Calculated properties

SbS2 (C2/m, no. 12), H interstitial defect (H(i)) by the study of a defect in HSE06 (in r2SCAN+rVV10's lattice) => defect's donor level by HSE06, below the conduction-band bottom 1.04 eV, defect's acceptor level by HSE06, above the valence-band top 0.69 eV, defect's deepest level by HSE06, from the nearer band edge 0.69 eV, formation energy of interstitial H⁺ at the valence-band top, from H2 gas, by HSE06 0.36 eV
Pd6Ba9N2 (R-3, no. 148) by DFT-r2SCAN => energy of formation -0.54 eV per atom
Os6Hf2Lu (R-3m, no. 166) by DFT-r2SCAN => density 18.42 g/cm³, energy above competing phases 90 meV/atom, cohesive energy 7.70 eV/atom, states at Fermi level 0.84 per eV per atom
Al2Ti4Sb (P4/nmm, no. 129) by DFT-r2SCAN => volume 17.3 Å³ per atom